First-principles data

Calculations on TaVC2 [P-6m2] with PET-OMat-S (machine-learned potential) yield a volume per atom of 10.1 Å³/atom.